Calculated properties

formula	system	method	remark	result
amorphous In-Zn oxide (In:Zn = 2:1)	Zn atom (bonded to 4 O at 1.94 to 2.01 Å), defect-free, quenched sample 3	LAK on r²SCAN geometries	such values missed their lab check; a learned potential made the glass	C_Q(⁶⁷Zn) 7.6 MHz
dissociation of adsorbed Al(C2H5)Cl into adsorbed AlCl and C2H5 on the Al-terminated NiAl(100) surface	-	harmonic transition-state theory on optB88-vdW//rev-vdW-DF2	the same calculation in rev-vdW-DF2 missed its lab check on barriers	log10 of the rate constant of the forward reaction in s⁻¹ at 200 °C 8.7; log10 of the rate constant of the forward reaction in s⁻¹ at 300 °C 9.3; log10 of the rate constant of the forward reaction in s⁻¹ at 400 °C 9.8; log10(k_rev/s⁻¹) at 300 °C, per site at unit coverages 4.6